H3O⁺-assisted hydrolysis of the Nb–N bond of NbO(OH)2-NHNbO(OH)2 (a model cluster for the oxidized niobium nitride surface) in water, 3 more waters included explicitly, 1 mol dm⁻³ etchant, proceeds by hydrolysis by r2SCAN-D4/SMD//B3LYP-D4 (remark: this method missed its lab check; includes the metal's uptake of water; the metal may hold too few waters; forms with a further bridge, which can be much lower, were left out) -> Gibbs energy of the reactant complex relative to the separated reactants (25 °C) -69.9 kJ/mol, Gibbs energy of the transition state relative to the separated reactants (Nb-N breaks, 25 °C) -44.8 kJ/mol, Gibbs energy of the product complex relative to the separated reactants (25 °C) -122.1 kJ/mol
the aqueous cleavage of the Sn-O bond of Sn(OH)3-OSn(OH)3 (a cluster model of SnO2) by H3PO4, 2 further explicit waters, etchant at 1 mol/L, a path on which the metal first binds the new group by PBE0-D3(BJ)/SMD//B3LYP-D4 (remark: this method missed its lab check; includes the metal's uptake of water; the metal may hold too few waters; forms with a further bridge, which can be much lower, were left out) -> Gibbs energy of the reactant complex relative to the separated reactants (25 °C) -57.6 kJ/mol, Gibbs energy of the first transition state relative to the separated reactants (Sn-O forms and H transfer, 25 °C) -42.4 kJ/mol, Gibbs energy of the first intermediate relative to the separated reactants (with the bond whole and a new group other than water on the metal, 25 °C) -88.8 kJ/mol, Gibbs energy of the second intermediate relative to the separated reactants (with the bond whole and a new group other than water on the metal, 25 °C) -102.4 kJ/mol, Gibbs energy of the product complex relative to the separated reactants (25 °C) -63.9 kJ/mol
reaction of NbO(OH)2-NHNbO(OH)2 (a model cluster for the oxidized niobium nitride surface) with H2O2 in water that breaks the Nb–N bond without O–O cleavage, extra explicit waters: 3, etchant: 1 M, path: new group binds to the metal first by ωB97M-V/C-PCM//B3LYP-D4 (remark: this method missed its lab check; includes the metal's uptake of water; the metal may hold too few waters; forms with a further bridge, which can be much lower, were left out) -> Gibbs energy of the reactant complex relative to the separated reactants (25 °C) -71.5 kJ/mol, Gibbs energy of the first intermediate relative to the separated reactants (with the bond whole and a new group other than water on the metal, 25 °C) -97.7 kJ/mol, Gibbs energy of the second transition state relative to the separated reactants (H transfer, 25 °C) -92.9 kJ/mol, Gibbs energy of the second intermediate relative to the separated reactants (with the bond whole and a new group other than water on the metal, 25 °C) -97.8 kJ/mol, Gibbs energy of the third transition state relative to the separated reactants (Nb-N breaks and H transfer, 25 °C) -95.7 kJ/mol
aqueous cleavage of the Si-O bond of Si(OH)3-OAs(OH)2 (a cluster model of arsenic-doped oxide) by OH⁻ with N(CH3)4⁺, reactants plus 3 explicit H2O, preformed etchant complex conc. 1 M, associative mechanism by LC-ωPBE-D3(BJ)/SMD//B3LYP-D4 (remark: this method missed its lab check) -> Gibbs energy of the reactant complex relative to the separated reactants (25 °C) -20.0 kJ/mol, Gibbs energy of the first transition state relative to the separated reactants (Si-O forms and H transfer, 25 °C) 21.6 kJ/mol, Gibbs energy of the intermediate relative to the separated reactants (adduct, 25 °C) 6.1 kJ/mol, Gibbs energy of the second transition state relative to the separated reactants (Si-O breaks, 25 °C) 18.0 kJ/mol, Gibbs energy of the product complex relative to the separated reactants (25 °C) -19.7 kJ/mol
reaction of HF with SiH$_{2}$(GeH$_{3}$)–GeH$_{3}$ (model compound for SiGe) that cleaves the Si–Ge linkage in aqueous solution, 1 M etchant, no further explicit water, direct path not via an adduct by DLPNO-CCSD(T)/CBS//B3LYP-D4 plus ωB97M-V/SMD solvation (remark: this method missed its lab check) -> Gibbs energy of the reactant complex relative to the separated reactants (25 °C) 22.0 kJ/mol, Gibbs energy of the transition state relative to the separated reactants (Si-F forms, Si-Ge breaks and H transfer, 25 °C) 202.6 kJ/mol, Gibbs energy of the product complex relative to the separated reactants (25 °C) -64.9 kJ/mol
Si-Si scission of Si(OH)$_{3}$-SiH$_{2}$BH$_{3}$⁻ by OH⁻, aqueous phase, B:Si cluster model, 3 extra explicit H2O, [etchant] = 1 M, associative pathway by ωB97M-V/C-PCM//B3LYP-D4 (remark: this method missed its lab check; continuum solvation is poor at so high a charge) -> Gibbs energy of the reactant complex relative to the separated reactants (25 °C) -3.0 kJ/mol, Gibbs energy of the first transition state relative to the separated reactants (Si-O forms, 25 °C) 48.5 kJ/mol, Gibbs energy of the intermediate relative to the separated reactants (adduct, 25 °C) 40.5 kJ/mol, Gibbs energy of the second transition state relative to the separated reactants (Si-Si breaks and H transfer, 25 °C) 71.3 kJ/mol, Gibbs energy of the product complex relative to the separated reactants (25 °C) -122.9 kJ/mol
aqueous cleavage of the Si-Si bond of Si(OH)3-SiH2PH2 (a cluster model of phosphorus-doped silicon) by F⁻, 3 extra explicit H2O, [etchant] = 1 M, associative pathway by r2SCAN-D4/SMD//B3LYP-D4 (remark: this method missed its lab check) -> Gibbs energy of the reactant complex relative to the separated reactants (25 °C) 3.4 kJ/mol, Gibbs energy of the first transition state relative to the separated reactants (Si-F forms, 25 °C) 34.0 kJ/mol, Gibbs energy of the intermediate relative to the separated reactants (adduct, 25 °C) 27.4 kJ/mol, Gibbs energy of the second transition state relative to the separated reactants (Si-Si breaks and H transfer, 25 °C) 45.2 kJ/mol, Gibbs energy of the product complex relative to the separated reactants (25 °C) -81.2 kJ/mol
H$_{3}$PO$_{4}$-assisted hydrolysis of the Ge–Ge bond in the germanium cluster model GeH$_{2}$(OH)-GeH$_{3}$ in aqueous solution, with 3 extra water molecules treated explicitly, 1 mol L⁻¹ etchant, direct pathway involving no adduct by ωB97M-V/SMD//B3LYP-D4 (remark: this method missed its lab check) -> Gibbs energy of the reactant complex relative to the separated reactants (25 °C) 15.0 kJ/mol, Gibbs energy of the first transition state relative to the separated reactants (Ge-O forms, Ge-Ge breaks and H transfer, 25 °C) 154.5 kJ/mol, Gibbs energy of the intermediate relative to the separated reactants (with the bond broken and a new group on the center, 25 °C) 137.3 kJ/mol, Gibbs energy of the second transition state relative to the separated reactants (H transfer, 25 °C) 139.2 kJ/mol, Gibbs energy of the product complex relative to the separated reactants (25 °C) 13.4 kJ/mol
oxidation by aqueous Br$_{2}$ of the Si–Si bond in silicon modeled as a Si(SiH$_{3}$)(OH)$_{2}$–SiH$_{3}$ cluster, 3 additional explicit water molecules, 1 M etchant, single-step oxidation by r2SCAN-D4/SMD//B3LYP-D4 (remark: this method missed its lab check) -> Gibbs energy of the reactant complex relative to the separated reactants (25 °C) 17.8 kJ/mol, Gibbs energy of the transition state relative to the separated reactants (2 Si-Br bonds form, Si-Si breaks and Br-Br breaks, 25 °C) 32.7 kJ/mol, Gibbs energy of the product complex relative to the separated reactants (25 °C) -327.5 kJ/mol
the aqueous cleavage of the Si-O bond of Si(OH)3-OSi(OH)2F (a cluster model of SiO2) by water, 3 further explicit waters, in pure water, associative path by ωB97M-V/SMD//B3LYP-D4 (remark: this method missed its lab check) -> Gibbs energy of the reactant complex relative to the separated reactants (25 °C) -0.3 kJ/mol, Gibbs energy of the first transition state relative to the separated reactants (Si-O forms, 25 °C) 49.8 kJ/mol, Gibbs energy of the first intermediate relative to the separated reactants (adduct, 25 °C) 49.3 kJ/mol, Gibbs energy of the second intermediate relative to the separated reactants (adduct, 25 °C) 75.7 kJ/mol, Gibbs energy of the product complex relative to the separated reactants (25 °C) 15.9 kJ/mol
aqueous oxidation of the Si-Ge bond of SiH-Ge at a corner of a ten-atom cage cut from silicon and capped with H, as on a (111) face, with Si elsewhere (a cluster model of SiGe) by peracetic acid, 3 additional explicit water molecules, 1 M etchant, single-step oxidation by LC-ωPBE-D3(BJ)/SMD//B3LYP-D4 (remark: this method missed its lab check) -> Gibbs energy of the reactant complex relative to the separated reactants (25 °C) 20.8 kJ/mol, Gibbs energy of the transition state relative to the separated reactants (Si-O forms, Ge-O forms, Si-Ge breaks, O-O breaks and H transfer, 25 °C) 140.9 kJ/mol, Gibbs energy of the product complex relative to the separated reactants (25 °C) -372.5 kJ/mol
cleavage of the Zr–O bond by aqueous OH⁻ in the ZrF$_{3}$-OZr(OH)$_{3}$ cluster model of ZrO$_{2}$, 3 additional explicit water molecules, 1 M etchant, hydrolysis by ωB97M-V/C-PCM//B3LYP-D4 (remark: this method missed its lab check; includes the metal's uptake of water; the metal may hold too few waters; forms with a further bridge, which can be much lower, were left out) -> Gibbs energy of the reactant complex relative to the separated reactants (25 °C) -234.7 kJ/mol, Gibbs energy of the transition state relative to the separated reactants (Zr-O breaks, 25 °C) -156.0 kJ/mol
aqueous-phase hydrolysis of the Si-O linkage by water in the SiF$_{3}$-OSi(OH)$_{3}$ cluster representing SiO$_{2}$, with 1 more explicit water, in pure H2O, adduct-forming associative path by ωB97M-V/SMD//B3LYP-D4 (remark: this method missed its lab check) -> Gibbs energy of the reactant complex relative to the separated reactants (25 °C) 8.3 kJ/mol, Gibbs energy of the first transition state relative to the separated reactants (Si-O forms, 25 °C) 19.8 kJ/mol, Gibbs energy of the first intermediate relative to the separated reactants (adduct, 25 °C) 15.2 kJ/mol, Gibbs energy of the second transition state relative to the separated reactants (H transfer, 25 °C) 30.1 kJ/mol, Gibbs energy of the second intermediate relative to the separated reactants (adduct, 25 °C) 25.3 kJ/mol, Gibbs energy of the third intermediate relative to the separated reactants (adduct, 25 °C) 29.5 kJ/mol
the aqueous cleavage of the Si-H bond of Si(OH)3-H by HF2⁻ with NH4⁺, 3 further explicit waters, etchant at 1 mol/L, its parts already together, associative path by LC-ωPBE-D3(BJ)/SMD//B3LYP-D4 (remark: this method missed its lab check) -> Gibbs energy of the reactant complex relative to the separated reactants (25 °C) 10.1 kJ/mol, Gibbs energy of the first transition state relative to the separated reactants (Si-F forms, 25 °C) 56.1 kJ/mol, Gibbs energy of the intermediate relative to the separated reactants (adduct, 25 °C) 30.5 kJ/mol, Gibbs energy of the second transition state relative to the separated reactants (Si-H breaks and H transfer, 25 °C) 67.7 kJ/mol, Gibbs energy of the product complex relative to the separated reactants (25 °C) -75.1 kJ/mol
F⁻ cleavage of the Si-O bond in Si(C$_{2}$H$_{5}$)(CH$_{3}$)$_{2}$-OSiH$_{3}$ in aqueous solution, a cluster representing a silylated oxide or low-k film, 3 extra explicit H2O, [etchant] = 1 M, associative pathway by r2SCAN-D4/SMD//B3LYP-D4 (remark: this method missed its lab check) -> Gibbs energy of the reactant complex relative to the separated reactants (25 °C) 34.8 kJ/mol, Gibbs energy of the first transition state relative to the separated reactants (Si-F forms, 25 °C) 91.1 kJ/mol, Gibbs energy of the intermediate relative to the separated reactants (adduct, 25 °C) 79.2 kJ/mol, Gibbs energy of the second transition state relative to the separated reactants (Si-O breaks, 25 °C) 82.4 kJ/mol, Gibbs energy of the product complex relative to the separated reactants (25 °C) 46.6 kJ/mol
Si-O bond breaking by H$_{2}$PO$_{4}$⁻ in the water-solvated Si(CH$_{3}$)$_{2}$(OH)-OSiH$_{3}$ cluster model of a low-permittivity organosilicate, 3 extra explicit H2O, [etchant] = 1 M, associative pathway by r2SCAN-D4/SMD//B3LYP-D4 (remark: this method missed its lab check) -> Gibbs energy of the reactant complex relative to the separated reactants (25 °C) 7.0 kJ/mol, Gibbs energy of the first intermediate relative to the separated reactants (adduct, 25 °C) 87.0 kJ/mol, Gibbs energy of the second transition state relative to the separated reactants (H transfer, 25 °C) 87.8 kJ/mol, Gibbs energy of the second intermediate relative to the separated reactants (adduct, 25 °C) 70.2 kJ/mol, Gibbs energy of the third transition state relative to the separated reactants (Si-O breaks, 25 °C) 90.6 kJ/mol, Gibbs energy of the product complex relative to the separated reactants (25 °C) 16.9 kJ/mol
the aqueous cleavage of the Ge-O bond of Ge(GeH3)2(OH)-OGeH3 (a cluster model of germanium's native oxide) by HF, 3 further explicit waters, etchant at 1 mol/L, associative path by PBE0-D3(BJ)/SMD//B3LYP-D4 (remark: this method missed its lab check) -> Gibbs energy of the reactant complex relative to the separated reactants (25 °C) 7.0 kJ/mol, Gibbs energy of the first transition state relative to the separated reactants (Ge-F forms and H transfer, 25 °C) 53.1 kJ/mol, Gibbs energy of the intermediate relative to the separated reactants (adduct, 25 °C) 23.2 kJ/mol, Gibbs energy of the second transition state relative to the separated reactants (Ge-O breaks, 25 °C) 24.1 kJ/mol, Gibbs energy of the product complex relative to the separated reactants (25 °C) 7.1 kJ/mol
aqueous cleavage of the Si-O bond of Si(CH=CH2)(CH3)2-OSiH3 (a cluster model of a silylated oxide or low-k film) by acid hydrolysis with H3O⁺, with 3 extra water molecules treated explicitly, 1 mol L⁻¹ etchant, direct pathway involving no adduct by ωB97M-V/C-PCM//B3LYP-D4 (remark: this method missed its lab check; probably too high, as the hydronium must stay beside the bond) -> Gibbs energy of the reactant complex relative to the separated reactants (25 °C) 41.0 kJ/mol, Gibbs energy of the transition state relative to the separated reactants (Si-O forms, Si-O breaks and H transfer, 25 °C) 99.8 kJ/mol, Gibbs energy of the product complex relative to the separated reactants (25 °C) 52.1 kJ/mol
aqueous cleavage of the Si-Si bond of SiH$_{2}$(NH$_{2}$)-SiH$_{3}$ (a cluster model of silicon-rich nitride) by HF, 3 extra explicit H2O, [etchant] = 1 M, associative pathway by LC-ωPBE-D3(BJ)/SMD//B3LYP-D4 (remark: this method missed its lab check) -> Gibbs energy of the reactant complex relative to the separated reactants (25 °C) 4.7 kJ/mol, Gibbs energy of the first transition state relative to the separated reactants (Si-F forms, 25 °C) 16.6 kJ/mol, Gibbs energy of the first intermediate relative to the separated reactants (adduct, 25 °C) -41.5 kJ/mol, Gibbs energy of the second intermediate relative to the separated reactants (adduct, 25 °C) 11.4 kJ/mol, Gibbs energy of the third transition state relative to the separated reactants (Si-Si breaks, 25 °C) 58.1 kJ/mol, Gibbs energy of the third intermediate relative to the separated reactants (with the bond broken and a new group on the center, 25 °C) 46.1 kJ/mol
hydrolysis of the Si–Si bond in the SiGe cluster model Si(OH)$_{3}$-Si(GeH$_{3}$)$_{3}$ in aqueous solution, direct mechanism in pure water, no adduct, 3 extra explicit H2O by ωB97M-V/C-PCM//B3LYP-D4 (remark: this method missed its lab check) -> Gibbs energy of the reactant complex relative to the separated reactants (25 °C) 15.9 kJ/mol, Gibbs energy of the first transition state relative to the separated reactants (Si-O forms, Si-Si breaks and H transfer, 25 °C) 88.2 kJ/mol, Gibbs energy of the intermediate relative to the separated reactants (with the bond broken and a new group on the center, 25 °C) 54.1 kJ/mol, Gibbs energy of the second transition state relative to the separated reactants (H transfer, 25 °C) 50.4 kJ/mol, Gibbs energy of the product complex relative to the separated reactants (25 °C) -78.3 kJ/mol
acidic Ti–O hydrolysis (cluster: Ti(OH)$_{3}$-OTi(OH)$_{3}$, model for: TiO$_{2}$, etchant: aq. H$_{3}$O⁺), 1 extra explicit H2O, etchant concentration 1 mol/L, hydrolytic mechanism by ωB97M-V/C-PCM//B3LYP-D4 (remark: this method missed its lab check; includes the metal's uptake of water; the metal may hold too few waters; with so few waters the separated reactants lie too high, so the etchant seems too reactive; forms with a further bridge, which can be much lower, were left out) -> Gibbs energy of the reactant complex relative to the separated reactants (25 °C) -40.7 kJ/mol, Gibbs energy of the transition state relative to the separated reactants (Ti-O breaks, 25 °C) 22.9 kJ/mol, Gibbs energy of the product complex relative to the separated reactants (25 °C) 27.5 kJ/mol
O–O-preserving pathway for Ge–N cleavage by H$_{2}$O$_{2}$(aq) in a GeF$_{3}$-NHGe(OH)$_{3}$ cluster representing the oxidized surface of germanium nitride, 3 extra explicit H2O, [etchant] = 1 M, associative pathway by PBE0-D3(BJ)/SMD//B3LYP-D4 (remark: this method missed its lab check) -> Gibbs energy of the reactant complex relative to the separated reactants (25 °C) 16.8 kJ/mol, Gibbs energy of the first transition state relative to the separated reactants (Ge-O forms, 25 °C) 28.9 kJ/mol, Gibbs energy of the first intermediate relative to the separated reactants (adduct, 25 °C) -1.4 kJ/mol, Gibbs energy of the second intermediate relative to the separated reactants (adduct, 25 °C) -8.1 kJ/mol, Gibbs energy of the third transition state relative to the separated reactants (2 H transfers, 25 °C) -0.9 kJ/mol, Gibbs energy of the third intermediate relative to the separated reactants (adduct, 25 °C) -27.2 kJ/mol
the aqueous cleavage of the Ge-Ge bond of GeH(GeH3)(OH)-GeH3 (a cluster model of germanium) by NH2O⁻, 3 further explicit waters, etchant at 1 mol/L, associative path by LC-ωPBE-D3(BJ)/SMD//B3LYP-D4 (remark: this method missed its lab check) -> Gibbs energy of the reactant complex relative to the separated reactants (25 °C) 4.7 kJ/mol, Gibbs energy of the first intermediate relative to the separated reactants (adduct, 25 °C) 13.5 kJ/mol, Gibbs energy of the second intermediate relative to the separated reactants (with the bond broken and a new group on the center, 25 °C) 64.0 kJ/mol, Gibbs energy of the third transition state relative to the separated reactants (H transfer, 25 °C) 82.2 kJ/mol, Gibbs energy of the product complex relative to the separated reactants (25 °C) 10.7 kJ/mol
oxidation of the Ge–Si bond in SiGe (modeled by the cluster Ge(SiH$_{3}$)$_{3}$-SiH$_{3}$) by H$_{2}$O$_{2}$ combined with HCl in aqueous solution, extra explicit H2O: 3, etchant: 1 M and preassociated, oxidation: single-step by ωB97M-V/C-PCM//B3LYP-D4 (remark: this method missed its lab check) -> Gibbs energy of the reactant complex relative to the separated reactants (25 °C) 38.2 kJ/mol, Gibbs energy of the transition state relative to the separated reactants (Ge-O forms, Si-O forms, Ge-Si breaks, O-O breaks and H transfer, 25 °C) 139.1 kJ/mol, Gibbs energy of the product complex relative to the separated reactants (25 °C) -418.0 kJ/mol